DFT results

LAK on r²SCAN geometries predicts that an O atom (bonded to 1 In and 2 Ga; 3.07 Å from the defect) at an O vacancy (charge +2; the missing O was bonded to 3 In and 1 Ga; nearest metals In at 2.1 Å, Ga at 2.3 Å, In at 2.5 Å, In at 3.0 Å and Ga at 3.3 Å) in amorphous InGaZnO4 (a-InGaZnO4) (remark: such values missed their lab check; a learned potential made the glass; includes a lasting rearrangement of the glass) has a C_Q(¹⁷O) of 4.83 MHz.